formula; space group; system; functional; remark; result
Y3Co3In; Cmcm; neutral cobalt on the indium site, supercell size: 42 atoms; r2SCAN; -; "density of states within about 0.4 eV of the Fermi energy 0.810 states/eV per atom; spin polarisation of the electronic states near the Fermi level -25.44 %; total spin magnetic moment of the cell 16.57 μB; maximum local spin moment 1.828 μB"
ZrCoZnIn; F-43m; -; HSEsol; -; density of states within about 0.4 eV of the Fermi energy 0.270 states/eV per atom
LaZn5Ga7; C2; neutral La-on-Ga antisite (next to 7 Ga, 1 La and 6 Zn), 26-atom cell; HSE06; -; density of states within about 0.4 eV of the Fermi energy 0.325 states/eV per atom
La2CrGa6; Fm-3m; -; r2SCAN; not the ground state; "density of states within about 0.4 eV of the Fermi energy 0.368 states/eV per atom; spin polarisation of the electronic states near the Fermi level 3.72 %; maximum local spin moment 2.970 μB"
TaMoSi; P-62m; -; HSE06; -; density of states within about 0.4 eV of the Fermi energy 0.273 states/eV per atom
MnZn2N3; Cmc21; -; WC; not the ground state; "density of states within about 0.4 eV of the Fermi energy 0.311 states/eV per atom; spin polarisation of the electronic states near the Fermi level -14.64 %; maximum local spin moment 1.631 μB"
Hf2TiC3; P-3m1; B substituting for C (site 3 of 4), 1 in 24; MS-PBEl; -; density of states within about 0.4 eV of the Fermi energy 0.156 states/eV per atom
Zr2PdSb3; P-4m2; titanium substituting for zirconium, doped with 12.5% titanium; r²SCAN+SOC; -; density of states within about 0.4 eV of the Fermi energy 0.500 states/eV per atom